{"compound": "Sc2PtIn", "space_group": "P4/mmm", "method": "DFT (r2SCAN)", "number of 3d electrons per scandium atom in filled states": 1.8, "centre of gravity of the occupied Sc 3d states with respect to the Fermi energy [eV]": -2.49, "number of 5d electrons per platinum atom in filled states": 9.0, "centre of gravity of the occupied Pt 5d states with respect to the Fermi energy [eV]": -3.93, "number of 5s electrons per indium atom in filled states": 1.2, "centre of gravity of the occupied In 5s states with respect to the Fermi energy [eV]": -5.98}
{"compound": "monoclinic Nb4CTe5", "space_group": "C2/m, #12", "method": "DFT (r2SCAN)", "number of 4d electrons per niobium atom in filled states": 4.2, "centre of gravity of the occupied Nb 4d states with respect to the Fermi energy [eV]": -3.06, "number of 2p electrons per carbon atom in filled states": 3.2, "centre of gravity of the occupied C 2p states with respect to the Fermi energy [eV]": -4.65, "number of 5s electrons per tellurium atom in filled states": 1.8, "centre of gravity of the occupied Te 5s states with respect to the Fermi energy [eV]": -11.62}
{"compound": "monoclinic C2H5O6P", "space_group": "P21/c, #14", "method": "r2SCAN+rVV10", "number of 2p electrons per oxygen atom in filled states": 4.8, "occupied O 2p band center relative to the valence band maximum [eV]": -3.20}
{"compound": "monoclinic BiCd(BF4)F6", "space_group": "P21/c, #14", "method": "DFT (r2SCAN)", "number of 6s electrons per bismuth atom in filled states": 0.9, "occupied Bi 6s band center relative to the valence band maximum [eV]": -7.75, "number of 6p electrons per bismuth atom in filled states": 0.8, "occupied Bi 6p band center relative to the valence band maximum [eV]": -3.01, "number of 4d electrons per cadmium atom in filled states": 10, "occupied Cd 4d band center relative to the valence band maximum [eV]": -4.26}
{"compound": "tetragonal Ba5SbP2", "space_group": "I4/mcm, #140", "method": "r2SCAN+rVV10", "number of 3p electrons per phosphorus atom in filled states": 5.0, "centre of gravity of the occupied P 3p states with respect to the Fermi energy [eV]": -2.16}
{"compound": "monoclinic Nb2V4C3P3", "space_group": "C2/c, #15", "method": "DFT (r2SCAN)", "number of 4d electrons per niobium atom in filled states": 4.2, "number of 3d electrons per vanadium atom in filled states": 3.9, "centre of gravity of the occupied V 3d states with respect to the Fermi energy [eV]": -3.06, "number of 2p electrons per carbon atom in filled states": 3.3, "centre of gravity of the occupied C 2p states with respect to the Fermi energy [eV]": -4.66, "number of 3p electrons per phosphorus atom in filled states": 3.6}
{"compound": "high-pressure (VO)2P2O7", "method": "r2SCAN+U", "number of 3d electrons per vanadium atom in filled states": 3.0, "occupied V 3d band center relative to the valence band maximum [eV]": -3.08, "number of 3p electrons per phosphorus atom in filled states": 1.1, "occupied P 3p band center relative to the valence band maximum [eV]": -6.64, "number of 2p electrons per oxygen atom in filled states": 4.9, "occupied O 2p band center relative to the valence band maximum [eV]": -3.98}
{"compound": "orthorhombic SrPdGa4", "space_group": "Cmcm, #63", "method": "DFT (r2SCAN)", "number of 4d electrons per palladium atom in filled states": 9.3, "centre of gravity of the occupied Pd 4d states with respect to the Fermi energy [eV]": -3.77, "number of 4s electrons per gallium atom in filled states": 1.2, "centre of gravity of the occupied Ga 4s states with respect to the Fermi energy [eV]": -5.92, "number of 4p electrons per gallium atom in filled states": 2.1, "centre of gravity of the occupied Ga 4p states with respect to the Fermi energy [eV]": -2.94}
{"compound": "monoclinic PbIn2PaCl8", "space_group": "P2/m, #10", "method": "r2SCAN+rVV10", "number of 6d electrons per protactinium atom in filled states": 2.1, "number of 5f electrons per protactinium atom in filled states": 1.8, "occupied Pa 5f band center relative to the valence band maximum [eV]": -1.51, "number of 3p electrons per chlorine atom in filled states": 5.4, "occupied Cl 3p band center relative to the valence band maximum [eV]": -4.01}
{"compound": "rhombohedral Ir3AuBi8", "space_group": "R-3, #148", "method": "r2SCAN+rVV10", "number of 5d electrons per iridium atom in filled states": 8.2, "centre of gravity of the occupied Ir 5d states with respect to the Fermi energy [eV]": -2.40, "number of 5d electrons per gold atom in filled states": 9.6, "centre of gravity of the occupied Au 5d states with respect to the Fermi energy [eV]": -4.83, "number of 6s electrons per bismuth atom in filled states": 1.8, "centre of gravity of the occupied Bi 6s states with respect to the Fermi energy [eV]": -10.93}
{"compound": "monoclinic Ag2CuCoF6", "space_group": "P21/c, #14", "method": "r2SCAN+U", "number of 2p electrons per fluorine atom in filled states": 5.7, "occupied F 2p band center relative to the valence band maximum [eV]": -4.78}
{"compound": "SrLa3Fe4O12", "space_group": "Pm", "method": "r2SCAN+U", "number of 2p electrons per oxygen atom in filled states": 5.0, "centre of gravity of the occupied O 2p states with respect to the Fermi energy [eV]": -2.87}